First-principles data

compound; system; theory; remark; result
clean (100) surface of TiN; "reaction Ru(tmm)(CO)3 → Ru(tmm)(CO)2* + CO* (Ru(tmm)(CO)3 = tricarbonyl(trimethylenemethane)ruthenium) at a full inhibitor layer of butanoic acid (bound by nPrCOOH → C4H7O2* + ½ H2; 5.6 per nm²), 1.78 nm² cell"; r2SCAN+rVV10; "not checked against measurements; from a constrained structure, not a true saddle"; "transition-state energy relative to the separated reactants 4.23 eV; E_TS(inhibited) − E_TS(uninhibited), each at its best site 5.00 eV"
bare Cu(111) slab; "reaction Ru(EtCp)2 → C14H17Ru* + H* (by C-H scission; Ru(EtCp)2 = bis(ethylcyclopentadienyl)ruthenium) at a full inhibitor layer of (dimethylamino)dimethyl(octyl)silane (bound by SiMe2(nOct)(NMe2) → SiC12H28N* + ½ H2; 1.3 per nm²), less one molecule per cell,, 1.48 nm² cell"; optB88-vdW//r2SCAN+rVV10; not checked against measurements; "transition-state energy relative to the separated reactants 0.19 eV; ΔE‡ (from the adsorbed state) 1.76 eV; E_TS(inhibited) − E_TS(uninhibited), each at its best site 0.01 eV; energy change of reaction from isolated reactants to adsorbed products -0.90 eV"
bare Ru(0001); "reaction Ru(tmm)(CO)3 → C7H5O3Ru* + H* (by C-H scission; Ru(tmm)(CO)3 = tricarbonyl(trimethylenemethane)ruthenium) at a full inhibitor layer of phenol (bound by phenol → C6H5O* + ½ H2; 2.5 per nm²), 1.57 nm² cell"; optB88-vdW//r2SCAN+rVV10; not checked against measurements; "transition-state energy relative to the separated reactants 1.79 eV; ΔE‡ (from the adsorbed state) 2.49 eV; E_TS(inhibited) − E_TS(uninhibited), each at its best site 4.52 eV; energy change of reaction from isolated reactants to adsorbed products 1.28 eV"
OH-terminated amorphous HfO2 (6.7 OH nm⁻²); "reaction O-H* + Hf(NMe2)4 → O-Hf(NMe2)3* + HNMe2 (Hf(NMe2)4 = tetrakis(dimethylamido)hafnium) at a full inhibitor layer of (3-aminopropyl)triethoxysilane (bound by APTES + H* → SiC7H18NO2* + C2H6O; 1.7 per nm²), 1.19 nm² cell"; HSE06-D3(BJ)//r2SCAN+rVV10; "not checked against measurements; from a constrained structure, not a true saddle; one patch of a glass that a learned potential made; the true top may be higher"; "transition-state energy relative to the separated reactants 0.80 eV; ΔE‡ (from the adsorbed state) 1.76 eV"
W(110), with half a layer of O in threefold hollows (2×1); "reaction Ru(EtCp)2 → C14H17Ru* + H* (by C-H scission, on the surface's metal atoms; Ru(EtCp)2 = bis(ethylcyclopentadienyl)ruthenium) at a full inhibitor layer of aniline (bound by aniline → C6H6N* + ½ H2; 3.5 per nm²), less one molecule per cell,, 1.70 nm² cell"; rev-vdW-DF2//r2SCAN+rVV10; not checked against measurements; "transition-state energy relative to the separated reactants 0.34 eV; ΔE‡ (from the adsorbed state) 1.32 eV; E_TS(inhibited) − E_TS(uninhibited), each at its best site 0.59 eV; energy change of reaction from isolated reactants to adsorbed products -0.67 eV"
OH-terminated amorphous SiO2 (4.1 OH nm⁻²); "reaction [C8H18O3P]* + Ru(tmm)(CO)3 → [C8H18O3P]Ru(tmm)(CO)2* + CO (Ru(tmm)(CO)3 = tricarbonyl(trimethylenemethane)ruthenium) at a full inhibitor layer of octylphosphonic acid (bound by OctPO3H2 + OH* → PC8H18O3* + H2O; 4.1 per nm²), less one molecule per cell,, 1.45 nm² cell"; ωB97M-V//r2SCAN+rVV10; "not checked against measurements; an unconfirmed saddle; one patch of a glass that a learned potential made; the reference layer relaxed to a lower form; the slab has a lower form"; "transition-state energy relative to the separated reactants 1.45 eV; ΔE‡ (from the adsorbed state) 2.07 eV"
bare Mo(110); "reaction [C5H7O2]* + MoO2Br2 → Br* + [C5H7O2]MoO2Br* at a full inhibitor layer of acetylacetone (enol) (bound by Hacac → C5H7O2* + ½ H2; 3.3 per nm²), 1.54 nm² cell"; r2SCAN+rVV10; "not checked against measurements; from a constrained structure, not a true saddle; the true top may be higher"; transition-state energy relative to the separated reactants 0.45 eV